{"formula": "GaAl5P3As3", "sg": "P3m1", "case": "+2% biaxial strain in the (0001) plane", "xc": "r2SCAN meta-GGA", "hole mass (harmonic mean over directions) [m_e]": 0.305, "energy relative to the unstrained cell [meV/atom]": 9.698, "mean in-plane stress, positive in tension [GPa]": 3.480}
{"formula": "lead bromide", "case": "two-dimensional structure", "xc": "r2SCAN meta-GGA", "ionization potential [eV]": 7.27}
{"formula": "Sr4Cr2InO9", "sg": "Fmm2, no. 42", "xc": "r2SCAN meta-GGA", "largest spin moment on one atom [μB]": 2.400}
{"formula": "lithium bismuthate", "sg": "R-3c, no. 167", "case": "8 GPa", "xc": "RPBE", "theoretical band gap [eV]": 1.05, "expt.": "LiBiO3 (Pccn) at ambient pressure: optical gap 1.8 eV (diffuse reflectance)"}
{"formula": "ordered Cd0.4Zn0.6Se0.8Te0.2", "sg": "Imm2, no. 44", "case": "+3% equibiaxial strain in (001)", "xc": "DFT (PBE)", "mean electron mass [electron masses]": 0.06}
{"formula": "TiSO5", "sg": "Pnma, no. 62", "xc": "DFT-LDA", "theoretical band gap [eV]": 2.07}
{"formula": "wurtzite gallium nitride", "case": "-0.75% equibiaxial strain in (0001)", "xc": "PET-OMat-S+D3(BJ) (machine-learned potential)", "energy relative to the unstrained cell [meV/atom]": 1.700, "mean in-plane stress, positive in tension [GPa]": -3.157}
{"formula": "In4P3Cl3", "sg": "P-1, no. 2", "case": "+2% equibiaxial strain in (001)", "xc": "r2SCAN meta-GGA", "theoretical band gap [eV]": 0.00}